Simulation summary

[PET-OMAD-S (machine-learned potential)] CrCuAl (space group P4/nmm, tetragonal), Zn at the Al position (Zn(Al)), 1 in 8: ΔE_sub = 0.63 eV
[MACE-MPA-0 (machine-learned potential)] La2Au4GaGe3 (space group C222, orthorhombic), Sn at the Ge position (Sn(Ge)) (4-fold site), 1 in 9: ΔE_sub = 0.01 eV
[mBEEF] alpha-Y2NCl3, Br at the Cl position (Br(Cl)) (3-fold site), 1 in 12 (remark: doubtful: it includes the strain energy of another functional's geometry): ΔE_sub = 0.70 eV
[DFT-HSE06] Si8Ge3Sn5 (space group P1), Pb substituting for Sn (next to 1 Ge and 3 Si), 1 in 10: ΔE_sub = 0.61 eV
[DFT-r2SCAN] huanzalaite (magnesium tungstate), Hf at the W position (Hf(W)), 1 in 8 (remark: doubtful: two programs disagree under PBEsol): ΔE_sub = 1.45 eV
[r²SCAN+rVV10] Mn4Co3 (space group R-3, rhombohedral), Cr at the Mn position (Cr(Mn)) (next to 6 Co and 2 Mn), 1 in 16 (remark: doubtful: it includes the strain energy of another functional's geometry): ΔE_sub = -0.13 eV
[DFT-HSE06] SnSiGe2 (space group P-4m2, tetragonal), Ga at the Si position (Ga(Si)) (site 1 of 2), 1 in 8 (remark: doubtful: it includes the strain energy of another functional's geometry): ΔE_sub = 0.18 eV
[DFT (LDA)] cobalt(II) telluride (space group P4/nmm, tetragonal), Cl at the Te position (Cl(Te)), 1 in 16 (remark: doubtful: it includes the strain energy of another functional's geometry): ΔE_sub = -0.14 eV
[DFT-PBEsol] TaW4Mo (space group P21/m, monoclinic), Zr at the Ta position (Zr(Ta)), 1 in 4: ΔE_sub = 0.50 eV
[DFT-PBEsol] Ti2Rh (space group I4/mmm, tetragonal), Mn at the Ti position (Mn(Ti)), 1 in 18: ΔE_sub = 1.10 eV
[PET-MAD-S 1.6 (machine-learned potential)] AuInBi (space group P3m1), Ga substituting for In (site 1 of 3), 1 in 12: ΔE_sub = 0.18 eV
[r²SCAN+D3(BJ)] HfZrSn2S8 (space group C2/m, monoclinic), Br at the S position (Br(S)) (next to 1 Hf, 1 Sn and 1 Zr), 1 in 32 (remark: doubtful: it includes the strain energy of another functional's geometry): ΔE_sub = -0.65 eV
[DFT-PBEsol] K2NiF4-type dicalcium silicate, Pt at the Ca position (Pt(Ca)), 1 in 10: ΔE_sub = 8.93 eV
[DFT (LDA)] BiIn3Se6 (space group P21/m, monoclinic), Hf at the Bi position (Hf(Bi)), 1 in 4 (remark: doubtful: it includes the strain energy of another functional's geometry): ΔE_sub = -2.12 eV
[SevenNet-l3i5 (machine-learned potential)] D022 VPt3 (space group I4/mmm), In substituting for V, 1 in 9: ΔE_sub = 0.38 eV
[DFT-PBEsol] Sc4Sb3Te (space group Cmmm, orthorhombic), In at the Sc position (In(Sc)) (next to 5 Sb and 1 Te), 1 in 16: ΔE_sub = 2.85 eV
[DFT-HSE06] Ta6AlGe (space group Pm-3, cubic), Sb at the Ge position (Sb(Ge)), 1 in 4: ΔE_sub = -0.03 eV
[MACE-MPA-0 (machine-learned potential)] Lu2Si2O7 (space group C2/m), Cd substituting for Lu, 1 in 6: ΔE_sub = 7.68 eV
[WC] AgAl4 (space group I4/mmm, tetragonal), Li at the Ag position (Li(Ag)), 1 in 5 (remark: doubtful: it includes the strain energy of another functional's geometry): ΔE_sub = -0.39 eV
[DFT-r2SCAN] K2PbZrSe4 (space group P2/m, monoclinic), Ag at the K position (Ag(K)) (site 1 of 2), 1 in 8: ΔE_sub = 2.85 eV
[DFT-r2SCAN] stannite Cu2CdGeTe4, Ti at the Cd position (Ti(Cd)), 1 in 5 (remark: doubtful): ΔE_sub = 0.08 eV
[r²SCAN+rVV10] pyrochlore lanthanum stannate, Cd at the Sn position (Cd(Sn)), 1 in 8 (remark: doubtful: it includes the strain energy of another functional's geometry): ΔE_sub = 5.58 eV
[DFT-PBEsol] cadmium tin phosphide chalcopyrite, Re at the Cd position (Re(Cd)), 1 in 10 (remark: doubtful): ΔE_sub = 1.71 eV
[PET-OMat-S (machine-learned potential)] Sc6Ge2PS3 (space group P-1, triclinic), I at the S position (I(S)) (site 2 of 2), 1 in 9: ΔE_sub = 2.64 eV
[DFT-r2SCAN] Pd3Ag5 (space group Cmmm), In substituting for Ag (site 2 of 3), 1 in 20: ΔE_sub = -1.25 eV
[DFT-PBEsol] InGa3N2As2 (space group Cmm2), C substituting for N, 1 in 8: ΔE_sub = 1.36 eV
[DFT-HSE06] IrIn6 (space group P4/mmm, tetragonal), Ge at the In position (Ge(In)) (site 1 of 3), 1 in 24 (remark: doubtful): ΔE_sub = 0.33 eV
[r²SCAN+D3(BJ)-ATM] Ba4PdAg3 (space group Pmm2, orthorhombic), Au at the Pd position (Au(Pd)), 1 in 4: ΔE_sub = -0.43 eV
[DFT-HSE06] antifluorite magnesium germanide, Cl at the Ge position (Cl(Ge)), 1 in 16: ΔE_sub = 0.58 eV
[DFT-r2SCAN] anti-ThCr2Si2-type La2BiO2, Cl at the O position (Cl(O)), 1 in 10: ΔE_sub = 3.19 eV
[DFT-PBEsol] stannite copper zinc germanium sulfide, Si at the Ge position (Si(Ge)), 1 in 5: ΔE_sub = -0.82 eV
[PET-OMat-S (machine-learned potential)] WP2 (space group C2/m), Al substituting for W, 1 in 12: ΔE_sub = 1.24 eV